Computed values

## ordered Hf0.75Zr0.25Se0.25Te1.75 in Cm, free-standing 2D crystal, 1 layer
rVV10 results
ΔEf: -0.72 eV atom⁻¹

## Ga2CaBa2P4 in C2/m
GGA-PBEsol results
ΔEf: -0.89 eV atom⁻¹

## AlPtNi in Pnma
DFT-LDA results
ΔEf: -0.74 eV atom⁻¹

## RhLaMgSi2 in I-4m2
vdW-DF-cx results
remark: doubtful: it includes the strain energy of another functional's geometry
ΔEf: -0.74 eV atom⁻¹

## Sn2Si2CGe3 in Cmm2
optB88-vdW results
remark: doubtful: it includes the strain energy of another functional's geometry
ΔEf: 0.27 eV atom⁻¹

## Ga2In2BNP4 in Cm
PET-MAD-S 1.6 (machine-learned potential) results
ΔEf: -0.22 eV atom⁻¹

## Y2VAsO8 in I-4m2
r²SCAN results
ΔEf: -3.00 eV atom⁻¹

## Cu7Pt3Co2 in Cmmm
GGA-PBEsol results
ΔEf: -0.01 eV atom⁻¹